Simulation summary

Task: estimate the DFT (r2SCAN) result for Bi at the coincidence boundary between Mo (110) and TiN (001) (energetically preferred site, 0.84 nm² of interface per solute atom, 12:10 surface cells matched at 26.2°, mismatch strain of -1.9% and -4.1% taken up by TiN) (remark: an idealized interface, with no sites tried inside the TiN).
Answer: r_min(Bi–Mo) measured from the solute 2.78 Å, Bader charge of the bismuth solute -0.25 e and Bi solute Voronoi volume 19.3 Å^3